We ran r²SCAN+rVV10//rev-vdW-DF2 on the reaction W(CH3)6* + H* → W(CH3)5* + CH4* on Si-terminated tetragonal WSi2(112) precovered with 7.2 H per nm² (supercell area of 1.24 nm²) (remark: the same calculation in rev-vdW-DF2 missed its lab check on clean surfaces' barriers; the layer rearranges into a higher form than its reference, and a lower one may exist) and found that its transition-state energy relative to the separately adsorbed reactants is 0.51 eV.

When a Zr vacancy defect in zircon-type ZrSiO4 (charge -1, spin 1/2, about C1 symmetry, nucleus: Si with 4 O at 1.58 to 1.66 Å, 3.25 Å from the atom with the most spin) is calculated with r²SCAN on HSE06 geometries (remark: this charge is never the stable one; the state is in doubt), the integrated spin magnetization in the atom's Voronoi volume is -0.001 electrons.

When thermal MoF6/SiH3Cl ALD of MoSi2 on tetragonal MoSi2(110) with Mo/Si termination (doses: 10 Pa for 2 s then 100 Pa for 10 s, with 5 s purges) is calculated with a mean-field microkinetic model on RPBE//rev-vdW-DF2 (worse than guessing on published processes) (remark: this model missed its lab check; some by-products' volatility is assumed; saturation is unsure, as dense layers rebuild the surface; self-limited growth; the amount may depend on the film's assumed reach), the net Mo GPC at 200 °C is 2.5 atoms/nm², the net Si GPC at 200 °C is 5.0 atoms/nm², the net Mo GPC at 300 °C is 3.5 atoms/nm², the net Si GPC at 300 °C is 7.0 atoms/nm², the net Mo GPC at 400 °C is 6.2 atoms/nm² and the net Si GPC at 400 °C is 12 atoms/nm².

When the reaction Al(CH3CH(CH2)CH3)3Cl* → Al(CH3CH(CH2)CH3)2Cl* + CH3CH(CH2)CH3* on Al/Cu-terminated θ-CuAl2(101) is calculated with harmonic transition-state theory on r²SCAN+rVV10//rev-vdW-DF2 (remark: the same calculation in rev-vdW-DF2 missed its lab check on barriers), the log10(k_f/s⁻¹) at 200 °C is 10.2, the log10(k_f/s⁻¹) at 300 °C is 10.5, the log10(k_f/s⁻¹) at 400 °C is 10.8 and the log10 of the reverse rate coefficient in s⁻¹ per surface site at 300 °C, for unit coverages of the reacting species is 0.9.

We ran DD-r²SCAN + one-dimensional multiphonon theory with HSE06 coupling on Co on Sn's site in rutile SnO2 (P42/mnm) (net spin 3 μB at charge 0 and 4 μB at charge -1, in a metastable form at charge 0) (remark: from an extrapolated curve; other routes probably dominate; such values missed their lab check badly, and real capture can be far faster) and found that its direct multiphonon hole capture cross-section at 300 K, charge state -1 is 4.4e-18 cm².

When a shorted capacitor of tetragonal (P4mm) PbTiO3 (001) on SrO-ended SrRuO3(001) and under SrO-ended SrMoO3(001) (17 cation planes thick, ending in TiO2, cubic perovskite SrRuO3 and cubic perovskite SrMoO3 strained to fit the film, abrupt single-domain model, polarized away from the top interface, reached by spontaneous reversal from the opposite polarity, planes counted from the interface that the polarization points away from) is calculated with r²SCAN+rVV10 (remark: not checked against measurements), the layer-averaged cation Bader charge (cation layer 7) is 2.30 e, the layer-averaged cation Bader charge (cation layer 8) is 1.43 e, the layer-averaged cation Bader charge (cation layer 9) is 2.30 e, the layer-averaged cation Bader charge (cation layer 10) is 1.43 e, the layer-averaged cation Bader charge (cation layer 11) is 2.31 e and the layer-averaged cation Bader charge (cation layer 12) is 1.43 e.

We ran r²SCAN+rVV10 on antipolar orthorhombic (Pbca) Hf0.5Zr0.5O2 doped with 12.5 cat.% Y, charge-compensated by oxygen vacancies on 3.12% of the O sites (epitaxial constraint: polar phase (001), biaxial strain +2%, orientation of lowest energy for this phase, 1 SQS, Hf14Zr14Y4O62) and found that its ECN of O is 3.4 and its mean bond length around O is 2.154 Å.

We ran r²SCAN+rVV10 with HSE06 band edges on Cd replacing Pb in rocksalt lead selenide (Fm-3m, No. 225) (growth conditions chosen to minimise the dopant's formation energy, chemical potentials of -0.12 eV (Cd) and 0 eV (Pb) referenced to the elements) (remark: not checked against measurements) and found that its defect formation energy at the valence band maximum (q = 0) is 0.30 eV and its formation energy with the Fermi level at midgap is 0.30 eV.

We ran r²SCAN+rVV10 on the band of the antisymmetric Si-N stretch of NH bonded to two Si (one mode per cell) at the reacting site after the step N-H* + SiPh(OMe)3 → N-SiPh(OMe)2* + MeOH on (0001) face of beta-Si3N4 carrying 6.0 NH2 sites and 6.0 NH sites per nm² (1.5 nm² surface cell) (remark: such values missed their lab check in r2SCAN+rVV10; the product may have lower forms) and found that its harmonic normal-mode frequency is 991 cm⁻¹.

We ran r²SCAN on a single B atom inserted into amorphous Ru50Ta50 (in one cell, at the highest saddle of the easiest endless path, with nearby atoms Ru 2.05, Ru 2.07, Ta 2.21, Ta 2.22, Ru 2.50, Ta 2.51, Ta 2.70 Å away) (remark: a learned potential made the glass; no mode is imaginary here, as the unstable one also moves the host) and found that its lowest of the three B vibrational frequencies with host atoms fixed is 231 cm⁻¹, its ν_2 of B (fixed host, ν_1 ≤ ν_2 ≤ ν_3) is 661 cm⁻¹ and its highest of the three normal-mode frequencies of boron in a rigid host is 681 cm⁻¹.

When an O atom (bonded to 3 In and 1 Ga; 3.15 Å from the defect) at interstitial H (charge -1; as a hydroxyl; nearest metals In at 2.5 Å, Ga at 2.7 Å, In at 2.8 Å, In at 2.8 Å and Ga at 2.9 Å) in amorphous In-Ga oxide (In:Ga = 2:1) is calculated with LAK on r²SCAN geometries (remark: such values missed their lab check; a learned potential made the glass; it may ionize in a larger cell; metals trap two of the electrons, and in HSE06 such forms are almost never as stable as charge +1; includes a lasting rearrangement of the glass), the nuclear quadrupole coupling constant C_Q of ¹⁷O is 2.44 MHz.

We ran r²SCAN with semicore states on a Ga atom (bonded to 4 O at 1.83 to 1.88 Å) (the higher in coupling of 2 such) in amorphous Ga2O3 (defect-free, quenched sample 5) (remark: such values missed their lab check; a learned potential made the glass) and found that its ⁷¹Ga quadrupole coupling C_Q (eQV_zz/h) is 12.6 MHz.